Computed values

Compound & Space group & Method & V/N [Å^3/atom] \\
\hline
Zn₄P₆N₁₂O & I4̄3m, No. 217 & PET-OMat-S (machine-learned potential) & 11.5 \\
Ti₄SeS₃Te₄ & Cm, No. 8 & rev-vdW-DF2 & 23.1 \\